Within RPBE, Au boundary self-diffusion along the Σ5 (210)[001] symmetrical tilt GB in fcc Au (remark: the same calculation in r2SCAN missed its lab check) is found to have a vacancy formation energy Ev^f (Au) of 0.20 eV and an Au self-interstitial formation energy of 0.39 eV.